First-principles data

r2SCAN ΔSCF on r2SCAN+rVV10 geometries gives an O atom (in C5H2F6O2; bonded to C, and to Si of the surface; accepting an H bond from O) of reacted hexafluoroacetylacetone (enol) (turned into C6H5F6O2 (with CH3 from the slab, on Si)) on α-cristobalite SiO2(101) surface with 2.4 OSi(CH3)3 and 2.4 OH groups per nm² (surface coverage 0.61 nm⁻²) (remark: not checked against measurements; one of several forms of this termination; other products may be lower) a core-level O 1s binding-energy shift (relative to O bonded to C in gaseous Hhfac) of -1.54 eV, an initial-state part of the O 1s shift (relative to O bonded to C in gaseous Hhfac) of -0.96 eV and a final-state (screening) part of the O 1s shift (relative to O bonded to C in gaseous Hhfac) of -0.58 eV.
PBEsol ΔSCF on HSE06 geometries gives an O atom (bonded to 1 H at 0.99 Å, 1 Ga at 1.96 Å, 1 Zn at 2.24 Å and 1 In at 2.47 Å; bonded to the added H; 4.0 Å into the amorphous InGa3Zn2O8 from the interface) at W on Ga's site with added H (charge +4; 2.8 Å into the amorphous InGa3Zn2O8 from the interface) in a stack of amorphous Al2O3 on an amorphous InGa3Zn2O8 substrate (remark: atoms' shifts narrowly missed their lab check; one small model of the interface; includes a wider rearrangement of the stack; a lower structure may be missing) a core-level shift (CLS) of O 1s from its mean binding energy inside the pristine (defect-free) amorphous InGa3Zn2O8 of 1.58 eV, an oxygen 1s chemical shift excluding final-state screening, referred to the average photoemission line inside the amorphous InGa3Zn2O8 film without the defect of 1.19 eV and a screening contribution to the O 1s binding-energy shift with respect to the average inside the a-InGa3Zn2O8 without the defect of 0.39 eV.
LAK ΔSCF on r2SCAN geometries gives an O atom (neighbours Zn at 1.96 Å (which has 4 O), In at 2.04 Å (4 O), In at 2.13 Å (6 O), Zn at 2.15 Å (3 O); 2.62 Å from the defect) at an O vacancy (charge 0; the missing O was bonded to 1 In, 1 Ga and 2 Zn; nearest metals Zn at 1.7 Å, Ga at 1.8 Å, Zn at 2.3 Å, In at 2.4 Å and Zn at 2.9 Å) in amorphous phase of InGaZnO4 (3 K/ps quench) (remark: not checked against measurements; a learned potential made the glass) an O 1s XPS binding energy shift vs. the mean over O atoms in the defect-free film of 0.25 eV.
HSE06 ΔSCF predicts that an O atom (bonded to 1 Si at 1.63 Å, 1 Al at 2.03 Å and 1 Ga at 2.03 Å; bonded to the added Si; 0.9 Å into the amorphous InGaZnO4 from the interface) at Si on Ga's site with added H (charge +2; 2.2 Å into the amorphous InGaZnO4 from the interface) in a stack of amorphous Al2O3 on amorphous InGaZnO4 (remark: atoms' shifts narrowly missed their lab check; one small model of the interface; includes a wider rearrangement of the stack) has a core-level shift (CLS) of O 1s from its mean binding energy inside the pristine (defect-free) amorphous InGaZnO4 of 1.38 eV.